DFT results

Mg4TaNbN6 [No. 5] by HSE06 (remark: doubtful: it includes the strain energy of another functional's geometry) => energy relative to the composition-weighted average of Mg2TaN3 and Mg2NbN3 in their C2/m forms 0.295 meV atom⁻¹